crystal	space group	theory	volume per atom [Å^3/atom]
monoclinic Ca2 Mn2 O8 Ti1	C2/m	PET-OMat-S+D3(BJ) (machine-learned potential)	12.0
tetragonal Co2 Hf1 Si2	I4/mmm	PBEsol	13.0
monoclinic S2 Se5 Sn7	C2/m	SevenNet-l3i5 (machine-learned potential)	26.9
tetragonal ordered In₀.₂₅Ga₀.₇₅Te	I422	PBE	29.6